Computed values

Within PBEsol on HSE06 geometries, a missing oxygen atom adjacent to a missing silicon atom in sinoite (disilicon dinitride oxide) (charge -1, spin 1/2, about C1 symmetry, nucleus: N with 2 Si at 1.69 Å, with the most spin) is found to have an isotropic ¹⁴N hyperfine coupling a of 38.1 MHz, an axial ¹⁴N hyperfine coupling b (A∥ = a + 2b) of 28.8 MHz, a quadrupole coupling eQVzz/h of ¹⁴N of 3.79 MHz and a net spin on the atom (in its Voronoi cell) of 0.621 electrons.